First-principles data

Zr$_{2}$GaC [P6$_{3}$/mmc], V at infinite dilution
functional: r2SCAN
solution energy of V on the Zr site: 0.09 eV
solution energy of V on the Zr site at saturation: 0.57 eV
relaxation volume of V on the Zr site: -9.3 Å3